First-principles data

copper in Fm-3m, (100) cleavage through a layer of substitutional Y on Cu sites, 3.92 Y per nm² or 1 per 4 primitive cells of the plane, neutral cell, cut between atomic planes 1.79 Å apart | DFT-r2SCAN (remark: not checked against measurements) | change in rigid work of separation per Y atom relative to the pure crystal: -0.74 eV | σ_max of the rigid traction–separation curve: 19.3 GPa | relative change in peak traction with respect to the pure crystal: -18.2 %